Computed values

V₂MoB₆ (vanadium molybdenum boride) in P6/mmm, No. 191, substitutional Mn impurity at the vanadium site, 1 in 6 | HSE06 (remark: doubtful: it includes the strain energy of another functional's geometry) | energy of substitution 2.0 eV
LuAP in Imma, No. 74, substitutional Cd impurity at the Al site, 1 in 8 | LDA (remark: doubtful: the moment doesn't fit the electron count, so bands are partly filled on this k-mesh) | M_tot per cell 0.898 μB | maximum local spin moment 0.113 μB
HoTlS₂ (holmium thallium sulfide) in R3̄m, No. 166 | PBEsol (remark: not the ground state) | DOS near EF (about ±0.2 eV) 1.403 states/eV per atom | average vF 0.357 10⁵ m/s | spin polarization around the Fermi energy -95.88 % | maximum local spin moment 3.786 μB
L12 Fe₃Ge, substitutional Co impurity at the Ge site, 1 in 8 | r2SCAN+rVV10 | energy of substitution 0.8 eV